Computed values

Crystal & Space group & Theory & Lowest optical phonon frequency at Γ (imaginary shown as negative) [cm-1] \\
\hline
Y3InO & Pm-3m & BEEF-vdW & 110.7 \\